Simulation summary

trigonal SrTa2O6(10-11) (space group No. 162), against: SiC; band alignment (HSE06, as a correction to r²SCAN) (remark: about 2.2 eV more on a face of like energy); barrier for electrons from cubic SiC by HSE06: 2.10 eV
triclinic Pr2Si2O7(001) (space group No. 2), against: SiC; band alignment (HSE06, as a correction to r²SCAN) (remark: 4f levels left out); barrier for electrons from cubic SiC by HSE06: 2.96 eV; barrier for holes from cubic SiC by HSE06: 1.17 eV; limiting barrier from cubic SiC by HSE06 at the most stable face: 1.17 eV